- Ru (P6_3/mmc), Cu solute atom at the (0001) surface, unreconstructed, with the A step (close-packed, with a square microfacet), on the vicinal (01-19) surface with terraces 10.5 Å wide on average, between A and B steps in turn, one Cu per 8.1 Å of step, with Cu as an adatom on the terrace, in an hcp hollow: PBEsol height h above the ideal (unrelaxed) terrace 1.88 Å, minimum Cu-Ru distance 2.49 Å
- Cu (Fm-3m), atomic O_ads on the (111) face, unreconstructed, with the B step (close-packed, with a triangular microfacet), on the vicinal (332) surface with terraces 11.7 Å wide, one O per 7.6 Å of step, with O in the terrace's middle, in an hcp hollow, bonded to 3 Cu of the terrace: PBEsol height h above the ideal (unrelaxed) terrace 1.15 Å, minimum O-Cu distance 1.88 Å
- Pt (Fm-3m), atomic S_ads on the (111) face, unreconstructed, with the B step (close-packed, with a triangular microfacet), on the vicinal (332) surface with terraces 12.8 Å wide, one S per 8.3 Å of step, with S in the terrace's middle, in an hcp hollow, bonded to 3 Pt of the terrace: PBEsol height h above the ideal (unrelaxed) terrace 1.62 Å, minimum S-Pt distance 2.25 Å